First-principles data

Formula  Symmetry  System  Method  Remark  Result
Cs3BO3  P63/m  -  TASK  doubtful  hole effective mass (harmonic mean over directions) 5.874 m_e
SrYAg2  P4/mmm, no. 123  -  PBEsol  -  mean atomic volume 25.6 A^3/atom
Al4InP3Se3  Pmm2, no. 25  -  LDA  doubtful: it includes the strain energy of another functional's geometry  formation enthalpy -0.64 eV atom⁻¹
AuPS2  Pm  +2% biaxial strain in the (100) plane  r2SCAN+D3(BJ)  -  strain-induced change in total energy 6.633 meV per atom; mean in-plane stress (negative in compression) 2.372 GPa
YVOSe2  C2/m, no. 12  -  PBEsol  -  DOS within ~0.2 eV of EF 0.732 states/eV per atom; near-EF spin polarization 96.71 %; maximum local spin moment 1.753 μB
ordered VSeBr0.5Cl0.5  Pm, no. 6  -  HSE06+D3(BJ)  doubtful: the cell and its end members may not have kept one structure  energy of mixing ΔE_mix (reference states: VSeBr and VSeCl, both in space group P21/m) 2.635 meV per atom
B2Al3P2As3  R3m  -  LDA  -  hole effective mass (harmonic mean over directions) 0.299 m_e
Mg3Sc2Os  P4/mmm, no. 123  -  r2SCAN  without LO-TO splitting  maximum zone-center phonon frequency (no LO-TO splitting) 308 cm^-1
GaPOS3  P1, no. 1  -  PBEsol  -  K0 26 GPa
LiBaInBi2  I-4m2, no. 119  -  PBEsol+D3(BJ)  doubtful: it includes the strain energy of another functional's geometry  formation enthalpy -0.59 eV atom⁻¹
ordered Cu2Si0.5Ge0.5Te3  Cm, no. 8  -  r2SCAN+rVV10  -  DOS within ~0.4 eV of EF 0.197 states/eV per atom
Y2S2Se  Immm, no. 71  on the lattice of Sc2S2Se  PBEsol  -  theoretical band-gap energy 0.80 eV
Fe2Co3Ge  P-3m1  -  r2SCAN+rVV10  -  DOS within ~0.2 eV of EF 0.227 states/eV per atom; near-EF spin polarization 29.94 %; maximum local spin moment 3.143 μB
PbSiO3  Pm-3m, no. 221  -4.5% biaxial strain in the (001) plane  LDA  -  theoretical lowest direct band-gap energy E_dir 2.276 eV
AlBiO4  Cmmm, no. 65  -  r2SCAN  without LO-TO splitting  maximum zone-center phonon frequency (no LO-TO splitting) 721 cm^-1
CuPt4  I4/m  -0.8% biaxial strain in the (001) plane  HSE06  -  lowest optical phonon frequency at Γ (imaginary shown as negative) 104.9 cm^-1